{"compound": "ordered W0.5Mo0.5S2", "space_group": "P-6m2, no. 187", "method": "r2SCAN+D3(BJ)", "formation enthalpy [eV atom⁻¹]": -1.03}
{"compound": "Mo3N", "space_group": "P6322", "method": "HSE", "formation enthalpy [eV atom⁻¹]": -0.14}
{"compound": "Ag4 Ca1 Zn1", "space_group": "F-43m, no. 216", "method": "r2SCAN-L", "formation enthalpy [eV atom⁻¹]": -0.09}
{"compound": "ordered Hf0.5Ti1.5Zn", "space_group": "P4mm, no. 99", "method": "vdW-DF-cx", "remark": "doubtful: it includes the strain energy of another functional's geometry", "formation enthalpy [eV atom⁻¹]": -0.15}